Computed values

ScInTe3 (Cmc2_1)
functional: r2SCAN + SOC
remark: The undoped crystal's own electrons and holes change the coefficient by 10 μV/K or more up to 10¹⁸ per cm³ at 600 K and up to 10¹⁹ at 900 K, and the second set's often at heavier doping and lower temperature too. Those values hang on the gap, and on giving electrons and holes the same relaxation time. r2SCAN usually makes a gap too narrow. HSE06 gives these bands a gap of 0.86 eV
undoped conductivity over relaxation time (c, 300 K): 0.00021 ×10¹⁸ per Ω m s
undoped conductivity over relaxation time (c, 600 K): 0.071 ×10¹⁸ per Ω m s
undoped conductivity over relaxation time (c, 900 K): 0.63 ×10¹⁸ per Ω m s

YWN3 (C2/c), positive charge carriers (holes)
functional: HSE06 + SOC
highest power factor over relaxation time (300 K): 5.8 ×10¹⁰ W/(m K² s)
highest power factor over relaxation time (600 K): 13 ×10¹⁰ W/(m K² s)
highest power factor over relaxation time (900 K): 23 ×10¹⁰ W/(m K² s)